Relaxed structures from a DFT study of these cases:
- the reaction Zr(OH)2* + F* + H2O(g) → Zr(OH)3* + HF(g) at a top Zr atom (originally bonded to 6 F) on β-ZrF4(100)
- the reaction Zr(OH)3* + F* → Zr vacancy + ZrF(OH)3(g) at a top Zr atom (originally bonded to 6 F) on β-ZrF4(100)
- the reaction Zr* + 4 F* → Zr vacancy + ZrF4(g) at a top Zr atom (originally bonded to 6 F) on β-ZrF4(100)
- the reaction Zr* + 4 F* + 3 H2O(g) → Zr vacancy + ZrF(OH)3(g) + 3 HF(g) at a top Zr atom (originally bonded to 6 F) on β-ZrF4(100)
- the etch reaction ZrF4(s) + 3 H2O(g) → ZrF(OH)3(g) + 3 HF(g) of bulk ZrF4 (C2/c)
- a top Zr atom (originally bonded to 6 F) carrying 2 OH (the surface has 2 F fewer) on β-ZrF4(100)
- a top Zr atom (originally bonded to 6 F) carrying 3 OH (the surface has 3 F fewer) on β-ZrF4(100)

They can include metastable forms and reference structures, such as a clean host or a free molecule. Learned potentials proposed many of the starting structures, and made any amorphous part.

A slab (F125H3O3Zr32), relaxed in r2SCAN+rVV10 with the first 54 atoms held:
163
Lattice="12.5928 0 0 3.1541 12.1914 0 0 0 32.5" pbc="T T F"
F 8.293 0.229 6.013
F 3.203 1.425 6
F 3.574 6.325 6.014
F 11.076 7.521 6
F 10.513 4.226 6.604
F 6.764 6.041 6.618
F 5.794 10.322 6.604
F 14.638 12.137 6.618
F 1.495 4.386 6.896
F 9.369 10.482 6.896
F 5.878 0.895 7.079
F 13.751 6.991 7.079
F 4.005 3.724 7.285
F 11.879 9.819 7.285
Zr 4.113 1.719 7.613
Zr 2.83 5.574 7.57
Zr 11.987 7.815 7.613
Zr 10.704 11.67 7.57
F 10.845 2.102 8.087
F 6.126 8.197 8.088
F 8.74 5.354 8.188
F 4.021 11.45 8.188
F 11.486 5.972 8.32
F 6.767 12.068 8.32
F 4.787 5.819 8.4
F 12.66 11.915 8.4
Zr 11.532 0.152 8.48
Zr 10.416 4.125 8.471
Zr 6.812 6.248 8.48
Zr 5.697 10.221 8.471
F 7.436 0.999 9.049
F 2.662 2.151 9
F 2.717 7.094 9.049
F 10.536 8.247 9.001
F 0.376 1.393 9.327
F 5.309 2.244 9.284
F 8.855 3.015 9.265
F 12.305 3.808 9.312
F 6.688 4.335 9.289
F 8.249 7.488 9.327
F 13.182 8.34 9.285
F 4.135 9.111 9.265
F 7.586 9.904 9.312
F 14.561 10.431 9.289
F 2.225 4.56 9.396
F 10.1 10.656 9.396
F 10.72 0.757 10.428
Zr 7.088 2.545 10.386
Zr 1.327 2.974 10.4
F 10.132 5.055 10.414
F 6.001 6.853 10.428
Zr 2.369 8.641 10.386
Zr 9.201 9.069 10.4
F 5.413 11.15 10.414
F 6.193 0.95 11.427
F 14.092 7.046 11.444
F 9.705 7.287 11.444
F 1.831 1.193 11.454
F 8.632 1.64 11.492
F 3.097 3.343 11.487
F 8.026 4.058 11.461
F 3.925 7.743 11.488
F 10.956 9.434 11.511
F 3.312 10.151 11.458
F 8.664 10.742 11.53
F 12.277 2.461 11.559
F 5.622 3.465 11.558
F 13.395 4.637 11.552
F 7.563 8.556 11.564
F 13.501 9.576 11.56
Zr 9.382 5.396 12.344
Zr 4.66 11.482 12.346
F 12.21 0.096 12.362
Zr 10.604 1.466 12.363
F 10.284 3.488 12.381
F 7.494 6.196 12.374
Zr 5.889 7.559 12.371
F 5.573 9.582 12.393
F 5.087 5.68 12.744
F 12.964 11.784 12.749
F 11.386 5.68 12.772
F 6.669 11.778 12.787
F 2.69 5.183 13.133
F 12.478 7.883 13.127
F 10.563 11.267 13.126
Zr 8.691 12.083 13.139
F 4.6 1.787 13.177
Zr 4.291 3.814 13.17
Zr 13.398 5.992 13.163
Zr 12.184 9.914 13.184
F 6.921 1.28 13.918
F 1.488 0.639 13.969
F 9.309 1.8 13.987
F 2.627 2.843 14.018
F 8.623 4.351 14.023
F 9.391 6.775 13.965
F 2.175 7.348 13.992
F 4.573 7.865 13.975
F 8.384 10.127 14.022
F 3.893 10.413 14.021
F 11.806 1.875 14.063
F 6.222 3.674 14.056
F 13.076 4.074 14.071
F 7.088 7.964 14.089
F 10.583 8.939 14.111
F 14.089 9.736 14.098
F 4.923 0.17 15.091
Zr 0.958 2.299 15.134
Zr 7.808 2.737 15.103
F 4.147 4.576 15.118
F 12.696 6.32 15.097
Zr 3.116 8.808 15.143
F 12.043 10.759 15.097
Zr 8.853 8.417 15.154
F 9.559 3.209 16.134
F 4.924 9.237 16.092
F 8.189 0.972 16.2
F 2.633 1.441 16.159
F 6.025 2.2 16.155
F 8.096 6.741 16.219
F 3.511 7.014 16.213
F 13.944 8.302 16.234
F 0.194 0.699 16.25
F 1.874 3.843 16.291
F 10.456 7.588 16.301
F 9.764 10.069 16.254
F 12.126 3.048 16.451
F 7.328 4.214 16.508
F 7.488 9.105 16.513
F 2.744 10.296 16.552
Zr 4.489 1.081 17.003
Zr 11.258 11.267 17.044
F 6.762 11.398 16.983
Zr 3.331 5.101 17.058
Zr 12.371 7.228 17.051
F 13.296 11.836 17.105
F 11.476 5.371 17.196
F 5.367 5.661 17.22
F 11.989 9.327 17.328
F 4.116 3.158 17.37
F 14.079 6.037 17.402
F 6.213 0.023 17.529
Zr 10.711 3.503 17.947
Zr 7.293 5.731 17.895
Zr 5.965 9.649 17.942
Zr 15.215 11.823 17.97
F 9.197 5.126 18.205
F 6.866 7.62 18.435
O 4.629 11.359 18.405
O 11.748 1.6 18.608
F 9.209 2.512 18.619
F 4.441 8.693 18.602
H 5.226 12.075 18.682
F 3.855 0.986 18.804
F 3.417 5.159 18.931
F 12.258 7.281 18.927
F 11.423 11.331 18.925
F 7.033 10.126 19.43
H 11.519 1.599 19.549
F 6.807 4.93 19.526
O 14.449 11.001 19.491
F 11.428 4.092 19.601
H 13.718 10.68 20.023

A slab (F125H3O3Zr32), relaxed in r2SCAN+rVV10 with the first 54 atoms held:
163
Lattice="12.5928 0 0 3.1541 12.1914 0 0 0 32.5" pbc="T T F"
F 8.293 0.229 6.013
F 3.203 1.425 6
F 3.574 6.325 6.014
F 11.076 7.521 6
F 10.513 4.226 6.604
F 6.764 6.041 6.618
F 5.794 10.322 6.604
F 14.638 12.137 6.618
F 1.495 4.386 6.896
F 9.369 10.482 6.896
F 5.878 0.895 7.079
F 13.751 6.991 7.079
F 4.005 3.724 7.285
F 11.879 9.819 7.285
Zr 4.113 1.719 7.613
Zr 2.83 5.574 7.57
Zr 11.987 7.815 7.613
Zr 10.704 11.67 7.57
F 10.845 2.102 8.087
F 6.126 8.197 8.088
F 8.74 5.354 8.188
F 4.021 11.45 8.188
F 11.486 5.972 8.32
F 6.767 12.068 8.32
F 4.787 5.819 8.4
F 12.66 11.915 8.4
Zr 11.532 0.152 8.48
Zr 10.416 4.125 8.471
Zr 6.812 6.248 8.48
Zr 5.697 10.221 8.471
F 7.436 0.999 9.049
F 2.662 2.151 9
F 2.717 7.094 9.049
F 10.536 8.247 9.001
F 0.376 1.393 9.327
F 5.309 2.244 9.284
F 8.855 3.015 9.265
F 12.305 3.808 9.312
F 6.688 4.335 9.289
F 8.249 7.488 9.327
F 13.182 8.34 9.285
F 4.135 9.111 9.265
F 7.586 9.904 9.312
F 14.561 10.431 9.289
F 2.225 4.56 9.396
F 10.1 10.656 9.396
F 10.72 0.757 10.428
Zr 7.088 2.545 10.386
Zr 1.327 2.974 10.4
F 10.132 5.055 10.414
F 6.001 6.853 10.428
Zr 2.369 8.641 10.386
Zr 9.201 9.069 10.4
F 5.413 11.15 10.414
F 6.199 0.947 11.426
F 14.088 7.048 11.443
F 9.704 7.286 11.445
F 1.832 1.194 11.453
F 8.635 1.642 11.492
F 3.094 3.344 11.491
F 8.027 4.059 11.461
F 13.394 4.639 11.549
F 3.923 7.742 11.488
F 10.957 9.433 11.509
F 3.31 10.151 11.458
F 8.665 10.74 11.534
F 12.278 2.462 11.559
F 5.622 3.467 11.557
F 7.563 8.554 11.564
F 13.498 9.575 11.559
Zr 9.382 5.396 12.345
Zr 4.661 11.482 12.345
F 12.211 0.097 12.36
Zr 10.605 1.466 12.363
F 10.286 3.489 12.383
F 7.491 6.194 12.378
Zr 5.889 7.558 12.371
F 5.572 9.581 12.389
F 5.085 5.68 12.742
F 11.387 5.681 12.774
F 6.668 11.775 12.785
F 12.965 11.785 12.751
F 2.688 5.18 13.137
F 12.476 7.884 13.136
F 10.564 11.27 13.125
Zr 8.689 12.084 13.141
F 4.601 1.785 13.16
Zr 4.292 3.814 13.172
Zr 13.399 5.991 13.162
Zr 12.182 9.915 13.182
F 6.916 1.277 13.926
F 1.492 0.644 13.969
F 9.306 1.801 13.985
F 2.645 2.839 14.038
F 8.62 4.348 14.022
F 9.39 6.772 13.966
F 2.179 7.355 13.981
F 4.577 7.868 13.977
F 8.38 10.138 14.034
F 3.894 10.418 14.019
F 11.804 1.871 14.064
F 6.218 3.667 14.058
F 13.081 4.06 14.06
F 7.091 7.969 14.087
F 10.572 8.942 14.1
F 14.09 9.743 14.095
F 4.904 0.185 15.09
Zr 0.958 2.299 15.137
Zr 7.809 2.735 15.106
F 4.152 4.59 15.116
F 12.71 6.304 15.097
Zr 3.114 8.812 15.139
F 12.038 10.75 15.099
Zr 8.853 8.418 15.153
F 9.559 3.208 16.136
F 4.922 9.25 16.089
F 0.18 0.696 16.244
F 8.194 0.968 16.197
F 2.617 1.441 16.188
F 6.032 2.2 16.168
F 8.101 6.746 16.223
F 3.506 7.022 16.21
F 13.936 8.301 16.221
F 1.872 3.856 16.286
F 10.466 7.586 16.287
F 9.763 10.059 16.259
F 12.128 3.05 16.45
F 7.33 4.223 16.499
F 7.483 9.106 16.515
F 2.738 10.287 16.559
Zr 4.49 1.086 17.01
Zr 11.259 11.263 17.045
F 6.767 11.403 17.005
Zr 3.332 5.109 17.053
Zr 12.372 7.225 17.051
F 13.295 11.832 17.099
F 11.475 5.369 17.193
F 5.369 5.677 17.21
F 11.989 9.325 17.334
F 4.114 3.165 17.359
F 14.082 6.044 17.412
F 6.218 0.017 17.521
Zr 10.712 3.504 17.947
Zr 7.292 5.729 17.896
Zr 5.964 9.641 17.942
Zr 15.211 11.824 17.967
F 9.196 5.126 18.211
F 6.877 7.619 18.448
O 4.618 11.346 18.408
O 11.754 1.605 18.603
F 9.211 2.51 18.62
F 4.443 8.672 18.589
H 5.208 12.053 18.718
F 3.904 1.003 18.823
F 3.428 5.163 18.927
F 12.245 7.277 18.926
F 11.433 11.332 18.927
F 7.001 10.137 19.448
H 11.525 1.6 19.544
F 6.787 4.887 19.5
O 14.425 11.035 19.498
F 11.429 4.093 19.602
H 13.651 10.766 19.999

A slab (F125H3O3Zr32), relaxed in r2SCAN+rVV10 with the first 54 atoms held:
163
Lattice="12.5928 0 0 3.1541 12.1914 0 0 0 32.5" pbc="T T F"
F 8.293 0.229 6.013
F 3.203 1.425 6
F 3.574 6.325 6.014
F 11.076 7.521 6
F 10.513 4.226 6.604
F 6.764 6.041 6.618
F 5.794 10.322 6.604
F 14.638 12.137 6.618
F 1.495 4.386 6.896
F 9.369 10.482 6.896
F 5.878 0.895 7.079
F 13.751 6.991 7.079
F 4.005 3.724 7.285
F 11.879 9.819 7.285
Zr 4.113 1.719 7.613
Zr 2.83 5.574 7.57
Zr 11.987 7.815 7.613
Zr 10.704 11.67 7.57
F 10.845 2.102 8.087
F 6.126 8.197 8.088
F 8.74 5.354 8.188
F 4.021 11.45 8.188
F 11.486 5.972 8.32
F 6.767 12.068 8.32
F 4.787 5.819 8.4
F 12.66 11.915 8.4
Zr 11.532 0.152 8.48
Zr 10.416 4.125 8.471
Zr 6.812 6.248 8.48
Zr 5.697 10.221 8.471
F 7.436 0.999 9.049
F 2.662 2.151 9
F 2.717 7.094 9.049
F 10.536 8.247 9.001
F 0.376 1.393 9.327
F 5.309 2.244 9.284
F 8.855 3.015 9.265
F 12.305 3.808 9.312
F 6.688 4.335 9.289
F 8.249 7.488 9.327
F 13.182 8.34 9.285
F 4.135 9.111 9.265
F 7.586 9.904 9.312
F 14.561 10.431 9.289
F 2.225 4.56 9.396
F 10.1 10.656 9.396
F 10.72 0.757 10.428
Zr 7.088 2.545 10.386
Zr 1.327 2.974 10.4
F 10.132 5.055 10.414
F 6.001 6.853 10.428
Zr 2.369 8.641 10.386
Zr 9.201 9.069 10.4
F 5.413 11.15 10.414
F 9.709 7.29 11.447
F 6.205 0.961 11.456
F 1.829 1.19 11.455
F 8.639 1.643 11.491
F 3.104 3.332 11.47
F 5.619 3.477 11.546
F 8.024 4.055 11.474
F 14.094 7.058 11.464
F 3.922 7.744 11.493
F 10.973 9.444 11.476
F 13.49 9.584 11.53
F 3.304 10.155 11.467
F 12.282 2.454 11.557
F 13.394 4.636 11.553
F 7.564 8.551 11.555
F 8.677 10.738 11.551
Zr 9.386 5.392 12.341
Zr 4.664 11.484 12.345
F 12.21 0.097 12.389
Zr 10.609 1.467 12.37
F 10.293 3.488 12.365
F 7.495 6.193 12.384
Zr 5.888 7.562 12.369
F 5.574 9.583 12.365
F 5.093 5.689 12.752
F 11.392 5.686 12.762
F 6.669 11.784 12.782
F 12.965 11.785 12.756
F 2.696 5.182 13.095
Zr 12.178 9.908 13.148
F 10.568 11.28 13.137
F 4.61 1.79 13.184
Zr 4.294 3.815 13.153
Zr 13.399 5.984 13.178
F 12.497 7.887 13.151
Zr 8.682 12.082 13.175
F 1.498 0.639 13.98
F 6.892 1.262 13.991
F 9.299 1.805 13.983
F 2.627 2.832 13.984
F 6.245 3.666 14.04
F 9.39 6.744 13.96
F 4.572 7.891 13.989
F 10.521 8.923 13.984
F 14.138 9.721 14.017
F 8.361 10.163 14.045
F 3.96 10.416 14.041
F 11.815 1.918 14.065
F 13.09 4.087 14.08
F 8.689 4.327 14.053
F 2.173 7.3 14.061
F 7.086 8.012 14.056
F 4.855 0.183 15.139
Zr 0.991 2.299 15.141
Zr 7.808 2.748 15.116
F 4.149 4.57 15.078
F 12.65 6.318 15.11
Zr 8.865 8.407 15.122
Zr 3.099 8.836 15.134
F 12.065 10.642 15.08
F 7.998 6.802 16.132
F 12.727 0.755 16.225
F 8.179 0.945 16.183
F 2.644 1.447 16.192
F 6.047 2.259 16.231
F 9.578 3.015 16.25
F 1.933 3.86 16.241
F 10.479 7.596 16.222
F 13.923 8.363 16.235
F 4.884 9.199 16.217
F 9.816 10.026 16.185
F 3.514 7.072 16.267
F 7.459 4.286 16.447
F 2.742 10.387 16.436
F 12.21 3.152 16.494
F 7.541 9.217 16.509
Zr 3.376 5.133 17.041
Zr 12.372 7.26 17.048
Zr 11.273 11.244 17.015
F 13.28 11.74 17.029
Zr 4.513 1.147 17.066
F 5.399 5.541 17.113
F 11.314 5.448 17.224
F 14.05 6.028 17.323
F 6.618 11.494 17.254
F 4.076 3.178 17.418
F 11.956 9.303 17.413
F 9.368 12.138 17.415
Zr 10.775 3.569 17.899
Zr 7.356 5.801 17.946
Zr 6.057 9.638 17.91
Zr 15.209 11.849 17.988
F 6.177 7.63 18.208
F 8.996 4.4 18.421
O 10.93 1.603 18.496
O 4.243 10.337 18.587
F 8.67 7 18.652
F 0.822 0.752 18.824
F 4.41 1.091 18.939
F 3.421 5.317 18.907
F 12.334 7.222 18.925
F 11.426 11.418 18.902
H 11.111 1.604 19.448
F 6.597 5.054 19.503
H 4.285 10.504 19.541
O 14.298 11.117 19.508
F 11.579 3.992 19.559
F 6.866 9.911 19.593
H 13.389 10.991 19.798

A slab (F125H3O3Zr32), relaxed in r2SCAN+rVV10 with the first 54 atoms held:
163
Lattice="12.5928 0 0 3.1541 12.1914 0 0 0 32.5" pbc="T T F"
F 8.293 0.229 6.013
F 3.203 1.425 6
F 3.574 6.325 6.014
F 11.076 7.521 6
F 10.513 4.226 6.604
F 6.764 6.041 6.618
F 5.794 10.322 6.604
F 14.638 12.137 6.618
F 1.495 4.386 6.896
F 9.369 10.482 6.896
F 5.878 0.895 7.079
F 13.751 6.991 7.079
F 4.005 3.724 7.285
F 11.879 9.819 7.285
Zr 4.113 1.719 7.613
Zr 2.83 5.574 7.57
Zr 11.987 7.815 7.613
Zr 10.704 11.67 7.57
F 10.845 2.102 8.087
F 6.126 8.197 8.088
F 8.74 5.354 8.188
F 4.021 11.45 8.188
F 11.486 5.972 8.32
F 6.767 12.068 8.32
F 4.787 5.819 8.4
F 12.66 11.915 8.4
Zr 11.532 0.152 8.48
Zr 10.416 4.125 8.471
Zr 6.812 6.248 8.48
Zr 5.697 10.221 8.471
F 7.436 0.999 9.049
F 2.662 2.151 9
F 2.717 7.094 9.049
F 10.536 8.247 9.001
F 0.376 1.393 9.327
F 5.309 2.244 9.284
F 8.855 3.015 9.265
F 12.305 3.808 9.312
F 6.688 4.335 9.289
F 8.249 7.488 9.327
F 13.182 8.34 9.285
F 4.135 9.111 9.265
F 7.586 9.904 9.312
F 14.561 10.431 9.289
F 2.225 4.56 9.396
F 10.1 10.656 9.396
F 10.72 0.757 10.428
Zr 7.088 2.545 10.386
Zr 1.327 2.974 10.4
F 10.132 5.055 10.414
F 6.001 6.853 10.428
Zr 2.369 8.641 10.386
Zr 9.201 9.069 10.4
F 5.413 11.15 10.414
F 6.184 0.95 11.42
F 14.087 7.046 11.44
F 9.704 7.288 11.444
F 1.836 1.196 11.453
F 8.632 1.636 11.494
F 3.1 3.354 11.482
F 8.029 4.056 11.463
F 3.923 7.743 11.484
F 10.962 9.431 11.501
F 3.314 10.151 11.457
F 8.663 10.74 11.529
F 12.279 2.462 11.563
F 5.623 3.461 11.559
F 13.401 4.634 11.558
F 7.561 8.554 11.563
F 13.509 9.579 11.57
Zr 9.383 5.398 12.347
Zr 4.662 11.481 12.346
F 12.213 0.097 12.352
Zr 10.603 1.469 12.358
F 10.286 3.487 12.384
F 7.492 6.193 12.376
Zr 5.891 7.558 12.373
F 5.573 9.582 12.397
F 5.082 5.678 12.734
F 11.388 5.683 12.77
F 6.67 11.78 12.788
F 12.978 11.785 12.766
F 12.474 7.886 13.125
F 10.567 11.275 13.1
Zr 8.691 12.084 13.138
F 4.594 1.789 13.189
Zr 4.29 3.815 13.17
F 2.689 5.193 13.154
Zr 13.398 5.997 13.164
Zr 12.178 9.913 13.177
F 6.92 1.296 13.89
F 1.484 0.634 13.967
F 9.313 1.79 13.994
F 2.604 2.849 13.987
F 6.224 3.687 14.046
F 8.63 4.348 14.024
F 9.391 6.777 13.963
F 2.169 7.38 13.974
F 4.571 7.855 13.968
F 8.386 10.128 14.018
F 3.886 10.408 14.022
F 11.801 1.849 14.073
F 13.057 4.072 14.073
F 7.089 7.967 14.09
F 10.579 8.945 14.101
F 14.074 9.761 14.138
F 4.948 0.162 15.095
Zr 0.962 2.304 15.126
Zr 7.796 2.737 15.1
F 4.144 4.544 15.125
F 12.718 6.328 15.097
F 12.015 10.777 15.079
Zr 8.856 8.422 15.159
Zr 3.125 8.8 15.153
H 13.518 11.899 16.02
F 2.653 1.453 16.124
F 5.999 2.214 16.142
F 9.546 3.186 16.141
F 4.957 9.195 16.07
F 8.131 0.962 16.172
F 8.101 6.743 16.221
F 3.502 6.991 16.194
F 0.223 0.692 16.256
F 1.866 3.841 16.291
F 10.466 7.586 16.285
F 13.955 8.314 16.259
F 9.764 10.069 16.256
F 12.115 3.026 16.445
F 7.325 4.219 16.496
F 7.499 9.104 16.526
F 2.825 10.28 16.587
Zr 4.485 1.072 17.008
F 6.744 11.396 16.962
O 13.358 11.855 16.974
Zr 3.331 5.091 17.068
Zr 12.372 7.225 17.061
Zr 11.261 11.269 17.078
F 11.474 5.362 17.165
F 5.365 5.661 17.211
F 11.971 9.32 17.349
F 4.105 3.153 17.394
F 14.079 6.032 17.412
F 6.198 0.027 17.561
Zr 10.715 3.504 17.948
Zr 7.292 5.727 17.893
Zr 5.958 9.644 17.934
Zr 15.217 11.851 17.981
F 9.198 5.121 18.199
F 6.857 7.61 18.439
O 4.627 11.351 18.412
O 11.806 1.618 18.642
F 9.229 2.502 18.627
F 4.43 8.685 18.58
H 5.227 12.057 18.71
F 3.805 0.974 18.794
F 3.424 5.171 18.939
F 12.217 7.242 18.929
F 11.496 11.429 18.929
F 7.028 10.129 19.417
F 6.798 4.876 19.495
F 14.478 11.068 19.526
H 11.657 1.664 19.599
F 11.445 4.115 19.586
